Calculated properties

PBE0-D3(BJ) run on gas-phase reaction SnH3(SiH3) → SnH2(SiH3) + H finished: Sn-H internuclear distance to the outgoing ligand in the undissociated reactant = 1.709 Å, total Wiberg-Mayer bond index to the leaving ligand = 0.96, relaxed force constant of the breaking bond = 217 N/m, sum of Bader atomic charges over the leaving ligand in the reactant = -0.34 e, electronic bond dissociation energy without fragment relaxation = 313 kJ mol⁻¹